WMoTe4 in Cmm2 by r2SCAN+SOC (remark: The undoped crystal's own electrons and holes change the coefficient by 10 μV/K or more up to 10¹⁹ per cm³ at 900 K, and the second set's often at heavier doping and lower temperature too. Those values hang on the gap, and on giving electrons and holes the same relaxation time. r2SCAN usually makes a gap too narrow. HSE06 gives these bands a gap of 1.07 eV) → ni at 600 K 3.6e+16 cm^-3, ni at 900 K 1.3e+18 cm^-3
orthorhombic TiNiSi in Pnma by r2SCAN+SOC (remark: The undoped crystal's own electrons and holes change the coefficient by 10 μV/K or more up to 10²¹ per cm³ at 300 K, up to 10²¹ at 600 K and up to 10²¹ at 900 K, and the second set's often at heavier doping and lower temperature too. Those values, of which some even have their sign reversed, hang on the overlap, and on giving electrons and holes the same relaxation time. HSE06 gives these bands no gap) → ni at 300 K 2.2e+20 cm^-3, ni at 600 K 4.4e+20 cm^-3, ni at 900 K 8.9e+20 cm^-3